Crystal & Space group & Case & Theory & Remark & Substitution energy [eV] \\
\hline
Ti3AlC & Pm-3m & Pb substituting for Al, 1 in 8 & LDA & doubtful: it includes the strain energy of another functional's geometry & 0.40 \\